Calculated properties

With DFT (PBEsol), we obtain for interstitial N at the Σ5 (310)[001] symmetric tilt grain boundary in θ-CuAl2 (area per solute atom of 0.91 nm²) (remark: not checked against measurements) a ΔW_sep per solute atom (Rice-Wang), as-cleaved solute site, negative for embrittlement of -0.29 eV.

With DFT (PBEsol), we obtain for Ti at the coincidence interface of Ru(0001) with Ti(0001) (areal solute density 1/1.01 nm⁻², commensurate 16:13 surface cells, θ = 13.9°, ε(Ti) = 2.2%, 2.2%) (remark: the same calculation in r2SCAN missed its lab check; an idealized interface, with no sites tried inside the Ti; the conductor would break within itself first) a Rice-Wang strengthening energy per solute atom (positive = strengthening, negative = embrittling), solute remaining on the Ru surface of -0.31 eV.